According to r2SCAN+rVV10, the P-43m copper tantalum sulfide (100)/P42/nmc zirconia (001) interface has an ideal work of separation of 0.30 J/m².
According to r2SCAN with HSE06 band edges, a Si atom occupying an Al lattice site (SiAl) in hexagonal SrAl2O4 [P63, #173] (6c site at fractional coordinates (0.02, 0.34, 0.7), growth optimized for forming this defect) has a formation energy with the Fermi level at midgap of -0.91 eV.
According to r2SCAN meta-GGA, Cu3TeS3Cl [R3m, #160] has a 1D u_rms(Cu) at 298 K of 0.150 Å, a 1D u_rms(Te) at 298 K of 0.114 Å, a 1D u_rms(S) at 298 K of 0.110 Å and a 1D u_rms(Cl) at 298 K of 0.121 Å.
At the r2SCAN meta-GGA level, a neutral Si vacancy in SiC [P63mc] (site 2b at 1/3 2/3 0.88, Si-rich) shows an E_f (unrelaxed) of 8.37 eV and a change in total magnetization of 0.0 μ_B.
According to r2SCAN meta-GGA, RbHgBeF6 [C2, #5] has a size of the Hg NMR quadrupolar coupling CQ of 87.2 MHz and a maximum mercury nuclear quadrupole resonance (NQR) frequency of 45.1 MHz.
At the r2SCAN with HSE06 band edges level, Sb on Ge's site in CaGeSiO5 [C2/c] (in the growth that favours it most) shows a formation energy with the Fermi level at midgap of 0.18 eV.
At the r2SCAN meta-GGA level, PdAuGa [P-62m, #189] shows a principal component of the electric field gradient at the gold site of -10.1 ×10²¹ V/m² and an EFG asymmetry parameter η at the Au site of 0.49.
At the HSE06 with spin–orbit coupling level, Ca3In2As4 [Pnnm] shows an intrinsic Sbb(900 K) of -141 μV/K.
According to r2SCAN with spin–orbit coupling, V6MnFe [I4/mmm, #139] has a magnetocrystalline anisotropy energy per unit volume of -0.36 MJ/m³ and an E_MAE of -0.038 meV per magnetic atom.
According to r2SCAN with spin–orbit coupling, CrMn2B4 [Immm, #71] has an orbital magnetic moment of manganese with spins along the a axis of 0.014 μ_B and a m_orb(Mn) for M ∥ b of 0.015 μ_B.
At the r2SCAN meta-GGA level, Y2ScZn [P4mm, #99] shows a principal component of the electric field gradient at the scandium site of 0.76 ×10²¹ V/m², an EFG asymmetry parameter η at the Sc site of 0.44, a size of the Sc NMR quadrupolar coupling CQ of 4.03 MHz, a maximum scandium nuclear quadrupole resonance (NQR) frequency of 0.847 MHz, a principal component of the electric field gradient at the zinc site of -0.76 ×10²¹ V/m² and an EFG asymmetry parameter η at the Zn site of 0.33.
At the r2SCAN+rVV10 with HSE06 band edges level, a Fm-3m silver (111) contact on Pbcn bismuth vanadate (001) (remark: this method failed a lab check: a barrier's change between two metals on one substrate) shows an n-type Schottky barrier height of 0.26 eV.